Calculated properties

## GaSb (110)–TaGe<sub>2</sub> interface
r2SCAN with HSE06 band edges results
remark: this method failed a lab check: a barrier's change between two contacts on one III–V crystal; this method failed a lab check: a barrier's change between two nitrides or other such compounds on Si or Ge
electron barrier: 0.363 eV
hole barrier: 0.174 eV

## Pmmn RuB2(100) on P63/mmc BN(0001)
r2SCAN+rVV10 with HSE06 band edges results
remark: this method failed a lab check: a barrier's change between two metals on one substrate
electron barrier: 3.26 eV
hole barrier: 2.25 eV

## cubic Cu (100)/cubic SrZrO<sub>3</sub> (100) Schottky contact
r2SCAN+rVV10 with HSE06 band edges results
remark: this method failed a lab check: a barrier's change between two metals on one substrate
electron barrier: 1.43 eV
hole barrier: 3.42 eV

## hexagonal AuSn (10-10)/orthorhombic SiSe<sub>2</sub> (010) Schottky contact, lattice match 3
r2SCAN+rVV10 with HSE06 band edges results
remark: this method failed a lab check: a barrier's change between two metals on one substrate
electron barrier: 0.481 eV
hole barrier: 2.18 eV

## hexagonal Dy (0001)/hexagonal WS<sub>2</sub> (0001) Schottky contact
r2SCAN+rVV10 with HSE06 band edges results
remark: this method failed a lab check: a barrier's change between two metals on one substrate; 4f levels left out
electron barrier: 0.550 eV
hole barrier: 0.954 eV

## Ir (111)/olivine-type BeAl<sub>2</sub>O<sub>4</sub> (100) stack
r2SCAN+rVV10 with HSE06 band edges results
electron barrier: 5.67 eV

## P63/mmc Re(10-10) on Fm-3m SrS(100), fit 2
r2SCAN+rVV10 with HSE06 band edges results
remark: this method failed a lab check: a barrier's change between two metals on one substrate
electron barrier: 0.596 eV
hole barrier: 2.82 eV

## cubic Ag (111)/trigonal GaPO<sub>4</sub> (0001) Schottky contact
r2SCAN+rVV10 with HSE06 band edges results
remark: this method failed a lab check: a barrier's change between two metals on one substrate
electron barrier: 2.87 eV
hole barrier: 3.84 eV

## GaSb (110)–Ni<sub>2</sub>Si interface
r2SCAN with HSE06 band edges results
remark: this method failed a lab check: a barrier's change between two contacts on one III–V crystal; this method failed a lab check: a barrier's change between two nitrides or other such compounds on Si or Ge
electron barrier: 0.287 eV
hole barrier: 0.250 eV

## cubic TaN (100)/trigonal Te (10-10) Schottky contact
r2SCAN+rVV10 with HSE06 band edges results
remark: this method failed a lab check: a barrier's change between two metals on one substrate
electron barrier: 0.367 eV
hole barrier: 0.0452 eV

## P63/mmc NbSe2(0001) on I4/mmm Ba2ZrS4(001)
r2SCAN+rVV10 with HSE06 band edges results
remark: this method failed a lab check: a barrier's change between two metals on one substrate
electron barrier: 0.898 eV
hole barrier: 0.464 eV

## cubic HfN (100)/hexagonal Sc<sub>2</sub>O<sub>2</sub>S (0001) Schottky contact
r2SCAN+rVV10 with HSE06 band edges results
remark: this method failed a lab check: a barrier's change between two metals on one substrate
electron barrier: 0.434 eV
hole barrier: 2.81 eV

## Fm-3m Ag(111) on Pca21 ZrO2(110), fit 3
r2SCAN+rVV10 with HSE06 band edges results
remark: this method failed a lab check: a barrier's change between two metals on one substrate
electron barrier: 2.08 eV
hole barrier: 3.43 eV

## Rh(001) on ZnTiO3(0001) (ilmenite structure)
r2SCAN+rVV10 with HSE06 band edges results
electron barrier: 2.02 eV

## hexagonal AlB<sub>2</sub> (10-11)/rhombohedral KLaO<sub>2</sub> (10-14) Schottky contact
r2SCAN+rVV10 with HSE06 band edges results
remark: this method failed a lab check: a barrier's change between two metals on one substrate
electron barrier: 2.59 eV
hole barrier: 2.54 eV

## cubic NbO (110)/tetragonal AgInS<sub>2</sub> (101) Schottky contact
r2SCAN+rVV10 with HSE06 band edges results
remark: this method failed a lab check: a barrier's change between two metals on one substrate
electron barrier: 0.366 eV
hole barrier: 1.09 eV

## cubic Pt (111)/cubic RbCl (100) Schottky contact
r2SCAN+rVV10 with HSE06 band edges results
remark: this method failed a lab check: a barrier's change between two metals on one substrate
electron barrier: 3.08 eV
hole barrier: 3.21 eV

## cubic Au (111)/orthorhombic Rb<sub>2</sub>Se<sub>3</sub> (110) Schottky contact
r2SCAN+rVV10 with HSE06 band edges results
remark: this method failed a lab check: a barrier's change between two metals on one substrate
electron barrier: 0.643 eV
hole barrier: 0.901 eV

## Ni (111)/TiO<sub>2</sub> (101) (rutile type) stack
r2SCAN+rVV10 with HSE06 band edges results
electron barrier: 0.588 eV
experiment: Ni on TiO2 (rutile): Schottky barrier for electrons 1.1 eV (film, 298 K, effective barrier, thermally grown oxide on Ti, current-voltage)

## Be on CdS(0001)
r2SCAN with HSE06 band edges results
remark: this method failed a lab check: a barrier's change between two contacts on one III–V crystal; this method failed a lab check: a barrier's change between two nitrides or other such compounds on Si or Ge
electron barrier: -0.223 eV
hole barrier: 2.39 eV

## Ge (111)–Pb interface
r2SCAN with HSE06 band edges results
electron barrier: 0.729 eV
hole barrier: -0.0760 eV
experiment: Pb on Ge: Schottky barrier for electrons 0.38 eV (300 K, n-type; average where reported values spread)

## cubic PdGa (110)/tetragonal Ga<sub>2</sub>AsP (100) [zincblende (110)] Schottky contact
r2SCAN+rVV10 with HSE06 band edges results
remark: this method failed a lab check: a barrier's change between two metals on one substrate
electron barrier: 1.43 eV
hole barrier: 0.330 eV

## CdTe (110)–K interface
r2SCAN with HSE06 band edges results
remark: this method failed a lab check: a barrier's change between two contacts on one III–V crystal; this method failed a lab check: a barrier's change between two nitrides or other such compounds on Si or Ge
electron barrier: -0.464 eV
hole barrier: 1.71 eV

## cubic Ag (110)/cubic CdSe (110) Schottky contact, lattice match 2
r2SCAN+rVV10 with HSE06 band edges results
remark: this method failed a lab check: a barrier's change between two metals on one substrate
electron barrier: 0.0882 eV
hole barrier: 1.30 eV
experiment: Ag on CdSe: Schottky barrier for electrons 0.43 eV (298 K, vacuum-cleaved surface, photoresponse)

## NiAl (110)/spinel-type MgAl<sub>2</sub>O<sub>4</sub> (001) stack
r2SCAN+rVV10 with HSE06 band edges results
electron barrier: 3.52 eV

## hexagonal Re (0001)/orthorhombic MgTi<sub>2</sub>O<sub>5</sub> (001) Schottky contact
r2SCAN+rVV10 with HSE06 band edges results
remark: this method failed a lab check: a barrier's change between two metals on one substrate
electron barrier: 0.698 eV
hole barrier: 3.75 eV

## Tb on CdS(000-1)
r2SCAN with HSE06 band edges results
remark: this method failed a lab check: a barrier's change between two contacts on one III–V crystal; this method failed a lab check: a barrier's change between two nitrides or other such compounds on Si or Ge; 4f levels left out
electron barrier: 0.348 eV
hole barrier: 1.82 eV

## tetragonal TaO<sub>2</sub> (101)/hexagonal CuAlO<sub>2</sub> (11-20) Schottky contact, lattice match 2
r2SCAN+rVV10 with HSE06 band edges results
remark: this method failed a lab check: a barrier's change between two metals on one substrate
electron barrier: 1.04 eV
hole barrier: 2.46 eV

## cubic Pt (100)/tetragonal BaHCl (001) Schottky contact
r2SCAN+rVV10 with HSE06 band edges results
remark: this method failed a lab check: a barrier's change between two metals on one substrate
electron barrier: 2.59 eV
hole barrier: 1.85 eV

## cubic NiAl (110)/monoclinic GaTe (20-1) Schottky contact
r2SCAN+rVV10 with HSE06 band edges results
remark: this method failed a lab check: a barrier's change between two metals on one substrate
electron barrier: 0.763 eV
hole barrier: 0.887 eV

## hexagonal YCu<sub>5</sub> (10-10)/orthorhombic Cu<sub>3</sub>PSe<sub>4</sub> (010) Schottky contact
r2SCAN+rVV10 with HSE06 band edges results
remark: this method failed a lab check: a barrier's change between two metals on one substrate
electron barrier: 0.625 eV
hole barrier: 0.447 eV

## cubic K (100)/monoclinic AlGa<sub>3</sub>N<sub>4</sub> (010) [wurtzite (11-20)] Schottky contact
r2SCAN+rVV10 with HSE06 band edges results
remark: this method failed a lab check: a barrier's change between two metals on one substrate
electron barrier: 1.03 eV
hole barrier: 2.71 eV